K2NiSe2 in Immm by SevenNet-l3i5 (machine-learned potential) => atomic volume 26.4 A^3/atom
thallium astatide in Fm3̄m, cubic by optB88-vdW => theoretical VBM–CBM gap 1.67 eV
CoNiP₄W₂ in P3̄m1, trigonal by hybrid DFT (HSE06) => heat of formation -0.52 eV/atom
PtTiZn in P4mm, tetragonal by DFT-PBEsol => elastic modulus C33 216.4 GPa, elastic modulus C44 104.5 GPa, direction-averaged Drude plasma frequency 4.433 eV, free-carrier plasma energy in the ab plane 4.766 eV, bare c-axis plasma frequency ωp,c 3.675 eV, direction-averaged ρλ 9.917 10⁻¹⁶ Ω m²